HfRhNiSn [F-43m]
functional: HISS
elastic constant C44: 64.41 GPa
Poisson's ratio (Hill average): 0.395

RuPt2 [P-3m1]
functional: PET-OMAD-S (machine-learned potential)
elastic constant C44: 102.7 GPa
Poisson's ratio (Hill average): 0.326
longitudinal speed of sound in a polycrystal: 4.784 km/s
transverse speed of sound in a polycrystal: 2.429 km/s
elastic Debye temperature: 333.0 K

Al5PSb4 [R3m]
functional: vdW-DF2
elastic constant C44: 26.10 GPa
Poisson's ratio (Hill average): 0.235
Vickers hardness (empirical estimate): 4.344 GPa
longitudinal speed of sound in a polycrystal: 4.787 km/s
transverse speed of sound in a polycrystal: 2.819 km/s
elastic Debye temperature: 299.5 K

ScTiInAl [I4/mmm]
functional: PET-OMat-S (machine-learned potential)
elastic constant C44: 68.96 GPa
Poisson's ratio (Hill average): 0.268
longitudinal speed of sound in a polycrystal: 5.207 km/s
transverse speed of sound in a polycrystal: 2.930 km/s
elastic Debye temperature: 361.2 K

Hg2Cd2S3Se [P3m1]
functional: PBEsol
elastic constant C44: 13.17 GPa
Poisson's ratio (Hill average): 0.376
longitudinal speed of sound in a polycrystal: 3.497 km/s
transverse speed of sound in a polycrystal: 1.561 km/s
elastic Debye temperature: 177.3 K

MgHg3SeTe3 [R3m]
functional: PET-MAD-S 1.6 (machine-learned potential)
elastic constant C44: 10.28 GPa
Poisson's ratio (Hill average): 0.368
longitudinal speed of sound in a polycrystal: 2.880 km/s
transverse speed of sound in a polycrystal: 1.316 km/s
elastic Debye temperature: 137.3 K

SrAgP [P-6m2]
functional: PET-OMAD-S (machine-learned potential)
elastic constant C44: 24.60 GPa
Poisson's ratio (Hill average): 0.263
longitudinal speed of sound in a polycrystal: 4.338 km/s
transverse speed of sound in a polycrystal: 2.461 km/s
elastic Debye temperature: 287.4 K

Ca2Rh3Li [R-3m]
functional: PET-OMat-S (machine-learned potential)
elastic constant C44: 21.98 GPa
Poisson's ratio (Hill average): 0.337
longitudinal speed of sound in a polycrystal: 4.506 km/s
transverse speed of sound in a polycrystal: 2.234 km/s
elastic Debye temperature: 283.9 K